Calculated properties

Formula & Space group & Functional & V/N [Å³ per atom] \\
\hline
Sr$_{3}$TeS$_{6}$ & C2/m & r2SCAN & 27 \\